Relaxed structures from a DFT study of the aqueous cleavage of the Si-Si bond of SiH3-SiH3 (a cluster model of silicon) by water; no further explicit waters

They can include metastable forms and fragments. Learned potentials proposed many of the starting structures.

The reactants' complex (8 H, 1 O and 2 Si atoms, singlet), relaxed in B3LYP-D4 in a continuum of water:
11
pbc="F F F"
Si 0.466 -0.279 1.34
Si 1.345 -0.182 -0.834
O -2.732 0.376 -0.622
H 1.565 -0.421 2.332
H -0.449 -1.442 1.481
H -0.29 0.963 1.65
H 0.248 -0.037 -1.828
H 2.105 -1.422 -1.145
H 2.262 0.981 -0.971
H -2.45 1.124 -0.074
H -2.069 0.34 -1.328

The products' complex (8 H, 1 O and 2 Si atoms, singlet), relaxed in B3LYP-D4 in a continuum of water:
11
pbc="F F F"
Si 1.941 -0.012 0.308
Si -2.005 -0.3 -0.561
O 0.721 0.62 1.241
H 1.965 -1.457 0.621
H 1.677 0.199 -1.136
H 3.248 0.604 0.652
H -0.949 -1.333 -0.687
H -1.49 1.006 -1.036
H -3.169 -0.695 -1.396
H 0.5 1.559 1.142
H -2.438 -0.191 0.853
